Simulation summary

Mo₆MnFeAl₄C₄ [#8]
functional: r2SCAN meta-GGA
net magnetic moment: 0.18 μB per atom

Pt₂AuCu₅ [#139], substitutional Pd impurity at the Cu site (PdCu) (next to 8 Cu and 4 Pt), substitution level 1/20
functional: r2SCAN meta-GGA
lattice constant a: 5.509 Å
lattice constant c: 7.051 Å
mean distance from the doped site to its 12 nearest neighbours: 2.708 Å
change in volume per atom: 0.597 %

InSn [P-6m2], (11-20) surface, 4.9 Å film
functional: HSE12
remark: doubtful: it includes the strain energy of another functional's geometry
surface energy: 0.38 J/m²

CaNiSi₂ [#194], (112̄0) facet, 9.6 Å thick layer
functional: HSE06 hybrid DFT
density of states within about 0.2 eV of the Fermi level: 0.299 states/eV per atom